Simulation summary

PET-OMAD-S (machine-learned potential) gives tetragonal Ti₃NbPdPt (I4/mmm, No. 139) (remark: doubtful: the cell and its end members may not have kept one structure) an energy of mixing ΔE_mix (reference states: Ti₃NbPd₂ and Ti₃NbPt₂, both in space group P4/mmm) of -10.03 meV atom⁻¹.